First-principles data

Q: What does PBEsol give for YIrGe [Pnma]?
A: The atomic volume is 18.3 Å³ per atom.

Q: What does PBEsol give for MgTlO6I [P312]?
A: The atomic volume is 12.4 Å³ per atom.